First-principles data

HfCl₄ on α-cristobalite SiO₂(101) with 2.4 trimethylsiloxy and 2.4 OH groups per nm², molecular adsorbate, areal density 0.61 nm⁻² | r2SCAN+rVV10 (remark: distant slab atoms move, so it may depend on the cell's size; one of several forms of this termination) | shortest adsorbate–surface Hf–O distance 2.27 angstrom | shortest hydrogen bond donated by surface O-H groups, H···Cl distance 2.36 angstrom | largest change in hafnium-chlorine bond length on adsorption 0.098 angstrom
HfBr₄ adsorbed on the clean RuO₂(110) surface, molecular adsorbate, areal density 0.85 nm⁻² | rev-vdW-DF2 (remark: partly dissociated, with a bond stretched by over 18%; at best metastable, as a reacted form is lower in r2SCAN+rVV10) | shortest adsorbate–surface Hf–O distance 2.08 angstrom
HfBr₄(ads) on bare α-phase MoO₃(010), molecular adsorbate, areal density 0.77 nm⁻² | r2SCAN+rVV10 | shortest adsorbate–surface Hf–O distance 2.35 angstrom | largest change in bromine-hafnium bond length on adsorption 0.034 angstrom
Hf(NEtMe)4 adsorbed on W(110), with half a layer of O in threefold hollows (2×1), molecular adsorbate, areal density 0.59 nm⁻² | rev-vdW-DF2 (remark: partly dissociated, with a bond stretched by over 18%; at best metastable, as a reacted form is lower in r2SCAN+rVV10) | shortest adsorbate–surface Hf–O distance 2.22 angstrom